DFT results

Compound  Space group  Theory  Remark  Heat of formation [eV atom⁻¹]
TiRu3O8  No. 10  DFT (r2SCAN)  doubtful: it includes the strain energy of another functional's geometry  -1.7
HgPbS2  No. 123  vdW-DF2  -  -0.5